Simulation summary

Q: What does ωB97M-V/SMD//B3LYP-D4 give for the splitting of the Ge-Ge bond by aqueous F⁻ in the GeH₂(GeH₃)-GeH₃ cluster representing germanium (2 further explicit waters, etchant at 1 mol/L, an alternative to the lowest path found, direct path with no adduct) (remark: this method missed its lab check; rough, as a constrained structure stands in for a saddle; ωB97M-V's barriers for Ge and SiGe are far above those from measured etch rates)?
A: The largest free energy barrier at 25 °C measured from the reactants or any preceding minimum is 143.9 kJ mol⁻¹.

Task: estimate the ωB97M-V/C-PCM//B3LYP-D4 result for the aqueous oxidation of the Si-H bond of Si-H on the dimer of a nine-atom cage cut from Si(100) and capped with H (a cluster model of silicon) by H2SO5 (3 further explicit waters, etchant at 1 mol/L, its parts already together, one-step oxidation) (remark: this method missed its lab check; B3LYP-D4 and ωB97M-V disagree, so the saddle may be misplaced; probably too high, as this functional overestimates saddles with a long O-O bond).
Answer: largest free energy barrier at 25 °C measured from the reactants or any preceding minimum 146.1 kJ mol⁻¹ and log10 of the per-bond transition state theory rate in s⁻¹ at 25 °C with 1 M preformed etchant complex -12.8

Q: What does r2SCAN-D4/SMD//B3LYP-D4 give for the aqueous cleavage of the Sn-O bond of Sn(OH)3-OGa(OH)2(H2O) (a cluster model of an oxide of In, Ga, Zn or Sn, such as IGZO or ITO) by acid hydrolysis with H3O⁺ (3 further explicit waters, etchant at 1 mol/L, hydrolysis) (remark: this method missed its lab check; the metal has fewer neighbors than in many solids, so may react far more easily than its film; the metal may hold too few waters; ωB97M-V's barriers on metals are below measured ones; forms with a further bridge, which can be much lower, were left out)?
A: The largest free energy barrier at 25 °C measured from the reactants or any preceding minimum is 47.7 kJ mol⁻¹ and the log10 of the Eyring rate constant per bond (s⁻¹) at 25 °C and 1 M etchant is 4.4.

Q: What does r2SCAN-D4/SMD//B3LYP-D4 give for the cleavage by F⁻ with NH₄⁺ of the Si–N bond of Si(OSiH₃)₂(NH₂)–NHSiH₃, a silicon oxynitride cluster, in aqueous medium (3 further explicit waters, etchant at 1 mol/L, its parts already together, an alternative to the lowest path found, associative path) (remark: this method missed its lab check; ωB97M-V's Si-N barriers are far below those from measured etch rates)?
A: The largest free energy barrier at 25 °C measured from the reactants or any preceding minimum is 37.0 kJ mol⁻¹.

Task: estimate the DLPNO-CCSD(T)/CBS//B3LYP-D4 plus ωB97M-V/SMD solvation result for the aqueous-phase breaking of the Si-H bond of SiH(OH)₂-H by the F⁻ ion (3 further explicit waters, etchant at 1 mol/L, associative path) (remark: this method missed its lab check).
Answer: largest free energy barrier at 25 °C measured from the reactants or any preceding minimum 81.4 kJ mol⁻¹ and log10 of the Eyring rate constant per bond (s⁻¹) at 25 °C and 1 M etchant -1.5

Q: What does ωB97M-V/C-PCM//B3LYP-D4 give for W-O bond breaking by HF(aq) in WO₃ modeled as a WO₂(OH)-OWO₂OH cluster (2 further explicit waters, etchant at 1 mol/L, an alternative to the lowest path found, a path on which the metal first binds the new group) (remark: this method missed its lab check; the vibrations don't confirm a saddle; the metal has fewer neighbors than in many solids, so may react far more easily than its film; the metal may hold too few waters; ωB97M-V's barriers on metals are below measured ones; forms with a further bridge, which can be much lower, were left out)?
A: The largest free energy barrier at 25 °C measured from the reactants or any preceding minimum is 45.0 kJ mol⁻¹.

Q: What does ωB97M-V/SMD//B3LYP-D4 give for Si–Si bond cleavage in the silicon cluster model SiH₃-SiH₃ by HF in water (4 further explicit waters, etchant at 1 mol/L, associative path) (remark: this method missed its lab check; a structure keeps a stray imaginary mode)?
A: The largest free energy barrier at 25 °C measured from the reactants or any preceding minimum is 97.9 kJ mol⁻¹, the log10 of the Eyring rate constant per bond (s⁻¹) at 25 °C and 1 M etchant is -4.4 and the log_10 of the per-bond second-order Eyring rate constant (M⁻¹ s⁻¹) at 25 °C in the dilute limit is -4.4.

Q: What does ωB97M-V/C-PCM//B3LYP-D4 give for W-O bond breaking by H₃PO₄(aq) in WO₃ modeled as a WO₂(OH)-OWO₂OH cluster (1 further explicit water, etchant at 1 mol/L, a path on which the metal first binds the new group) (remark: this method missed its lab check; the metal has fewer neighbors than in many solids, so may react far more easily than its film; the metal may hold too few waters; ωB97M-V's barriers on metals are below measured ones; forms with a further bridge, which can be much lower, were left out)?
A: The largest free energy barrier at 25 °C measured from the reactants or any preceding minimum is 51.3 kJ mol⁻¹ and the log10 of the Eyring rate constant per bond (s⁻¹) at 25 °C and 1 M etchant is 3.8.

Q: What does LC-ωPBE-D3(BJ)/SMD//B3LYP-D4 give for the H₃PO₄-promoted hydrolytic cleavage of the Si(NH₂)₂-NH bond (Si–N) in cyclic Si(NH₂)₂NH(SiH₂NH)₃ (a cluster model for silicon nitride) in water (3 further explicit waters, etchant at 1 mol/L, an alternative to the lowest path found, associative path) (remark: this method missed its lab check; ωB97M-V's Si-N barriers are far below those from measured etch rates)?
A: The largest free energy barrier at 25 °C measured from the reactants or any preceding minimum is 63.0 kJ mol⁻¹.

Q: What does r2SCAN-D4/SMD//B3LYP-D4 give for H₃PO₄-mediated Si–N bond hydrolysis in SiF₃–NHBH₂ (SiBN cluster model) in water (3 further explicit waters, etchant at 1 mol/L, associative path) (remark: this method missed its lab check; ωB97M-V's Si-N barriers are far below those from measured etch rates)?
A: The largest free energy barrier at 25 °C measured from the reactants or any preceding minimum is 52.2 kJ mol⁻¹ and the log10 of the Eyring rate constant per bond (s⁻¹) at 25 °C and 1 M etchant is 3.6.

Task: estimate the PBE0-D3(BJ)/SMD//B3LYP-D4 result for the aqueous reaction of [In(OH)₃-NH₂]⁻, a cluster representing InN in basic solution, with HF₂⁻ to cleave the In-N bond (3 further explicit waters, etchant at 1 mol/L, an alternative to the lowest path found, a path on which the metal first binds the new group) (remark: this method missed its lab check; continuum solvation is poor at so high a charge; the metal has fewer neighbors than in many solids, so may react far more easily than its film; the metal may hold too few waters; ωB97M-V's barriers on metals are below measured ones).
Answer: largest free energy barrier at 25 °C measured from the reactants or any preceding minimum 39.4 kJ mol⁻¹

Task: estimate the LC-ωPBE-D3(BJ)/SMD//B3LYP-D4 result for the aqueous cleavage of the Hf-O bond of Hf(OH)3-OHf(OH)3 (a cluster model of HfO2) by H3PO4 (1 further explicit water, etchant at 1 mol/L, a path on which the metal first binds the new group) (remark: this method missed its lab check; the metal has fewer neighbors than in many solids, so may react far more easily than its film; the metal may hold too few waters; ωB97M-V's barriers on metals are below measured ones; forms with a further bridge, which can be much lower, were left out).
Answer: Gibbs free energy of activation ΔG‡ at 25 °C for the greatest climb from the reactants or any previously reached minimum (whether or not on the path) 54.9 kJ mol⁻¹ and log10 of the Eyring rate constant per bond (s⁻¹) at 25 °C and 1 M etchant 3.2

Task: estimate the ωB97M-V/C-PCM//B3LYP-D4 result for water-induced Sc–N bond scission in aqueous Sc(OH)F(H₂O)-NHSc(OH)₂(H₂O) (a molecular model of ScN) (3 further explicit waters, in pure water, hydrolysis) (remark: this method missed its lab check; the metal has fewer neighbors than in many solids, so may react far more easily than its film; the metal may hold too few waters; ωB97M-V's barriers on metals are below measured ones; forms with a further bridge, which can be much lower, were left out).
Answer: largest free energy barrier at 25 °C measured from the reactants or any preceding minimum 67.6 kJ mol⁻¹ and lg(k/s⁻¹) per bond from Eyring theory in pure H2O at 25 °C 1.0

Q: What does r2SCAN-D4/SMD//B3LYP-D4 give for Al-As bond breaking by H₃PO₄(aq) in AlAs modeled as an AlCl₂(H₂O)-AsH₂ cluster (3 further explicit waters, etchant at 1 mol/L, a path on which the metal first binds the new group) (remark: this method missed its lab check; the metal has fewer neighbors than in many solids, so may react far more easily than its film; the metal may hold too few waters; ωB97M-V's barriers on metals are below measured ones)?
A: The largest free energy barrier at 25 °C measured from the reactants or any preceding minimum is 49.7 kJ mol⁻¹ and the log10 of the Eyring rate constant per bond (s⁻¹) at 25 °C and 1 M etchant is 4.1.

Q: What does ωB97M-V/C-PCM//B3LYP-D4 give for the aqueous oxidation of the Si-H bond of SiH(NH2)2-H (a cluster model of hydrogen-rich nitride or polysilazane) by H2O2 (3 further explicit waters, etchant at 1 mol/L, an alternative to the lowest path found, multistep oxidation) (remark: this method missed its lab check; probably too high, as this functional overestimates saddles with a long O-O bond)?
A: The largest free energy barrier at 25 °C measured from the reactants or any preceding minimum is 70.8 kJ mol⁻¹.

Q: What does ωB97M-V/SMD//B3LYP-D4 give for F⁻-induced Sc–O bond scission in the Sc₂O₃ model cluster Sc(OH)F(H₂O)-OSc(OH)₂(H₂O) in water (3 further explicit waters, etchant at 1 mol/L, a path on which the metal first binds the new group) (remark: this method missed its lab check; the metal has fewer neighbors than in many solids, so may react far more easily than its film; the metal may hold too few waters; ωB97M-V's barriers on metals are below measured ones; forms with a further bridge, which can be much lower, were left out)?
A: The largest free energy barrier at 25 °C measured from the reactants or any preceding minimum is 41.4 kJ mol⁻¹ and the log10 of the Eyring rate constant per bond (s⁻¹) at 25 °C and 1 M etchant is 5.5.

Q: What does LC-ωPBE-D3(BJ)/SMD//B3LYP-D4 give for the reaction of the OH⁻ anion with Si(OSiH₃)F₂–OSiH₃ (model compound for SiO₂) that cleaves the Si–O linkage in water (no further explicit waters, etchant at 1 mol/L, associative path) (remark: this method missed its lab check; with so few waters the barrier may be far off)?
A: The largest free energy barrier at 25 °C measured from the reactants or any preceding minimum is 75.9 kJ mol⁻¹ and the log10 of the Eyring rate constant per bond (s⁻¹) at 25 °C and 1 M etchant is -0.5.

Q: What does LC-ωPBE-D3(BJ)/SMD//B3LYP-D4 give for the aqueous cleavage of the Ge-Ge bond of Ge(OH)2-Ge on an edge of a ten-atom cage cut from germanium and capped with H, as on a (100) face (a cluster model of germanium) by HF2⁻ (3 further explicit waters, etchant at 1 mol/L, an alternative to the lowest path found, direct path with no adduct) (remark: this method missed its lab check; ωB97M-V's barriers for Ge and SiGe are far above those from measured etch rates)?
A: The largest free energy barrier at 25 °C measured from the reactants or any preceding minimum is 139.2 kJ mol⁻¹.

Q: What does ωB97M-V/C-PCM//B3LYP-D4 give for the aqueous cleavage of the Si-Si bond of Si(SiH3)(OH)2-SiH3 (a cluster model of silicon) by HF (1 further explicit water, etchant at 1 mol/L, associative path) (remark: this method missed its lab check)?
A: The largest free energy barrier at 25 °C measured from the reactants or any preceding minimum is 102.6 kJ mol⁻¹ and the log10 of the Eyring rate constant per bond (s⁻¹) at 25 °C and 1 M etchant is -5.2.

Task: estimate the ωB97M-V/SMD//B3LYP-D4 result for Si(OSiH₃)₂F–OSiH₃ + H₃O⁺(aq) (Si–O acid hydrolysis, SiO₂ cluster model) (3 further explicit waters, etchant at 1 mol/L, associative path) (remark: this method missed its lab check; probably too high, as the hydronium must stay beside the bond).
Answer: largest free energy barrier at 25 °C measured from the reactants or any preceding minimum 91.4 kJ mol⁻¹, log10 of the Eyring rate constant per bond (s⁻¹) at 25 °C and 1 M etchant -3.2 and log_10 of the per-bond second-order Eyring rate constant (M⁻¹ s⁻¹) at 25 °C in the dilute limit -3.2

Task: estimate the ωB97M-V/SMD//B3LYP-D4 result for the aqueous ScF₂(H₂O)-OSc(OH)₂(H₂O) + H₂O₂ reaction (Sc–O cleaved, etchant O–O bond preserved, Sc₂O₃ cluster model) (3 further explicit waters, etchant at 1 mol/L, an alternative to the lowest path found, a path on which the metal first binds the new group) (remark: this method missed its lab check; the metal has fewer neighbors than in many solids, so may react far more easily than its film; the metal may hold too few waters; ωB97M-V's barriers on metals are below measured ones; forms with a further bridge, which can be much lower, were left out).
Answer: largest free energy barrier at 25 °C measured from the reactants or any preceding minimum 52.5 kJ mol⁻¹

Q: What does ωB97M-V/SMD//B3LYP-D4 give for the breaking of the Si–O bond of Si(CH₃)₂–O by H₃PO₄ in aqueous solution, in the Si(CH₃)₂O(SiH₂O)₂ ring representing a low-k organosilicate (3 further explicit waters, etchant at 1 mol/L, an alternative to the lowest path found, associative path) (remark: this method missed its lab check)?
A: The largest free energy barrier at 25 °C measured from the reactants or any preceding minimum is 102.7 kJ mol⁻¹.

Task: estimate the PBE0-D3(BJ)/SMD//B3LYP-D4 result for the aqueous cleavage of the Si-O bond of Si(OSiH3)2(CH3)-OSiH3 (a cluster model of a low-k organosilicate) by H3PO4 with H3O⁺ (3 further explicit waters, etchant at 1 mol/L, its parts already together, direct path with no adduct) (remark: this method missed its lab check).
Answer: largest free energy barrier at 25 °C measured from the reactants or any preceding minimum 80.0 kJ mol⁻¹ and log10 of the per-bond transition state theory rate in s⁻¹ at 25 °C with 1 M preformed etchant complex -1.2

Task: estimate the ωB97M-V/SMD//B3LYP-D4 result for the reaction of the OH⁻ anion with SiH₂F–GeH₃ (model compound for SiGe) that cleaves the Si–Ge linkage in water (3 further explicit waters, etchant at 1 mol/L, associative path) (remark: this method missed its lab check; rough, as its top isn't a saddle; ωB97M-V's barriers for Ge and SiGe are far above those from measured etch rates).
Answer: largest free energy barrier at 25 °C measured from the reactants or any preceding minimum 30.3 kJ mol⁻¹, log10 of the Eyring rate constant per bond (s⁻¹) at 25 °C and 1 M etchant 7.5 and log_10 of the per-bond second-order Eyring rate constant (M⁻¹ s⁻¹) at 25 °C in the dilute limit 7.5